calcium fluoride (Fm-3m, cubic), interstitial Au (Au_i) by r2SCAN (remark: the guest may have taken a host atom's site) → Bader charge of the Au atom (defect charge +3) 1.55 e, Bader charge of the Au atom (defect charge +2) 1.15 e, Bader charge of the Au atom (defect charge -1) -0.62 e
zinc-blende boron phosphide (F-43m, cubic), interstitial Au (Au_i) by r2SCAN → Bader charge of the Au atom (defect charge +1) -0.38 e, Bader charge of the Au atom (defect charge 0) -0.42 e, Bader charge of the Au atom (defect charge -1) -0.58 e
ferroelectric LiNbO3 (R3c), Au on Nb's site by r2SCAN (remark: this charge state isn't settled) → Bader charge of the Au atom (defect charge +4) 1.70 e, Bader charge of the Au atom (defect charge +3) 1.86 e, Bader charge of the Au atom (defect charge +2) 1.83 e, Bader charge of the Au atom (defect charge +1) 1.83 e